Computed values

Crystal & Case & Theory & Remark & z − z(top heavy atom of the adsorbate-free surface) [Å] \\
\hline
clean Si$_{0.5}$Ge$_{0.5}$(100)-p(2×2) with buckled dimers & F atom (in F3S; bonded to S; F-S 1.60 Å) of reacted SF6 (split into F3S (on Ge), F (on Ge) and 2 × F (on Si)), surface coverage 0.82 nm⁻² & r²SCAN+rVV10 & one random arrangement of the alloy; other products may be lower & 1.2 \\